Calculated properties

Q: What does PBEsol ΔSCF on r2SCAN geometries give for a substitutional Te impurity at the O site (Te(O)) in monoclinic ZrO2 (charge 0, on the O site with 3 Zr at 2.05 to 2.16 Å, atom: Zr with 6 O at 2.04 to 2.42 Å and 1 Te at 2.61 Å, 2.6 Å from the defect) (remark: such values missed their lab check, which had only other elements)?
A: The Zr 3d BE shift vs. pristine crystal is -0.65 eV.

Q: What does r2SCAN ΔSCF give for a substitutional Zn impurity at the Hf site (Zn(Hf)) in ordered Hf0.5Zr0.5O2 [Pc] (polar orthorhombic phase, Hf and Zr in alternate (001) planes, charge -2, atom: Zr with 7 O at 1.98 to 2.27 Å, 3.5 Å from the defect) (remark: such values missed their lab check, which had only other elements)?
A: The Zr 3d BE shift vs. pristine crystal is -0.46 eV, the initial-state Zr 3d binding-energy shift with respect to the pristine crystal is -0.45 eV and the screening contribution to the Zr 3d binding-energy shift with respect to the pristine crystal is -0.01 eV.

Task: estimate the r2SCAN ΔSCF on HSE06 geometries result for a Zr atom (bonded to 7 O at 2.02 to 2.43 Å; 0.4 Å into the amorphous ZrO2 from the interface) in a stack of amorphous ZrO2 on amorphous Al2O3 (remark: atoms' shifts narrowly missed their lab check; one small model of the interface).
Answer: Zr 3d chemical shift from the average binding energy in the bulk-like region of the amorphous ZrO2 0.40 eV

Q: What does HSE06 ΔSCF give for a Zr atom (bonded to 7 O at 2.03 to 2.50 Å; 3.0 Å from the defect's centre; 3.6 Å into the orthorhombic Hf0.5Zr0.5O2 from the interface) at interstitial H (charge +1; 4.0 Å into the orthorhombic Hf0.5Zr0.5O2 from the interface) in a stack of interface model of orthorhombic Hf0.5Zr0.5O2(100) on a-SiO2 (remark: atoms' shifts narrowly missed their lab check; one small model of the interface; the alloy is an ordered stand-in)?
A: The XPS binding-energy shift of Zr 3d from the same atom's defect-free value is 0.20 eV.